Simulation summary

## gas-phase oxidative addition NbCp(CO)3 + H2 → NbH2Cp(CO)3
ωB97M-V//ωB97X-D3(BJ) results
remark: this method missed its lab check on transition metals' reaction enthalpies
H(products) − H(reactants) at 298 K: -91.6 kJ mol⁻¹
ΔG_rxn (100 °C, 1 bar): -46.5 kJ mol⁻¹
ΔG_rxn (200 °C, 1 bar): -34.1 kJ mol⁻¹
ΔG_rxn (300 °C, 1 bar): -21.7 kJ mol⁻¹
ΔG_rxn (400 °C, 1 bar): -9.4 kJ mol⁻¹

## the reaction CH3NH* → CH3* + NH* on Si-terminated TaSi2(10-12)
harmonic transition-state theory on optB88-vdW//rev-vdW-DF2 results
remark: the same calculation in rev-vdW-DF2 missed its lab check on barriers; the surface itself rearranges
base-10 logarithm of the forward reaction rate constant in s⁻¹ at 200 °C: -6.7
base-10 logarithm of the forward reaction rate constant in s⁻¹ at 300 °C: -3.1
base-10 logarithm of the forward reaction rate constant in s⁻¹ at 400 °C: -0.5
common logarithm of the rate constant of the back reaction in s⁻¹ per site, at 300 °C and unit coverages: -10.6

## wurtzite aluminum nitride (P6_3mc, hexagonal), defect pair of the H interstitial and a substitutional O impurity at the N site, charge +1, spin 1/2, about Cs symmetry, nucleus: N with 4 Al at 1.89 to 1.92 Å and 1 H at 2.14 Å, 2.14 Å from the atom with the most spin
HSE06 results
remark: this charge is never the stable one
local p-channel spin population (PAW-sphere projection): 0.036 electrons

## solid C2H4Cl6Si2 (SMILES Cl[Si](Cl)(Cl)CC[Si](Cl)(Cl)Cl), molecular crystal, space group P21/c, Z = 2 in the primitive cell
rev-vdW-DF2 results
mean r(Si–Cl): 2.052 Å
mean r(Si–C): 1.866 Å
closest approach of chlorine atoms in different molecules: 3.39 Å
nearest Cl–Si distance between neighboring molecules: 4.19 Å
nearest Cl–C distance between neighboring molecules: 3.80 Å

## bare Mo(110) slab, full inhibitor layer of 1,2,4-triazole (bound by triazole → C2H3N3*), surface cell area 1.54 nm², 2.6 molecules nm⁻²
r2SCAN+rVV10 results
largest opening diameter after removal of the most weakly bound molecule: 5.6 Å
projected vdW area of the molecules per unit surface area, overlaps counted once: 0.70
largest pinhole diameter: 2.4 Å
mean molecular height above the surface, measured to the topmost atom: 2.8 Å

## amorphous Al2O3 surface with an OH density of 7.2 nm⁻², reaction Mo(CO)6 → Mo(CO)5* + CO at a full inhibitor layer of aniline (bound by aniline + OH* → C6H6N* + H2O; 4.5 per nm²), less one molecule per cell,, 1.11 nm² slab cell, gas phase at 10 Pa
transition-state theory on r2SCAN+rVV10 results
remark: not checked against measurements; no saddle was found; one patch of a glass that a learned potential made; the products lie above the transition state; the slab has a lower form; with estimated vibrations
lg(r_net / s⁻¹) per site, competing pathways excluded, T = 150 °C: -23.1
lg(r_net / s⁻¹) per site, competing pathways excluded, T = 250 °C: -18.7
lg(r_net / s⁻¹) per site, competing pathways excluded, T = 350 °C: -15.6

## 2H-molybdenum disulfide (P6_3/mmc, hexagonal), F interstitial
DD-RSH-CAM results
remark: a lower state may be missing; this method missed its lab check
(+1/-1) charge transition level above the VBM: 0.32 eV
(+1/-1) charge transition level below the CBM: 1.15 eV

## WSi2 (tungsten disilicide) (I4/mmm, tetragonal), (102) surface plane, outer planes as cut: W/Si/Si/W at depths of 0.0/0.4/0.8/1.2 Å, axes: 3.2 × 3.2 × 7.9 Å
RPBE//rev-vdW-DF2 results
remark: not checked against measurements
workfunction: 4.00 eV
observed: WSi2 (I4/mmm): work function = 4.7 eV (300 K)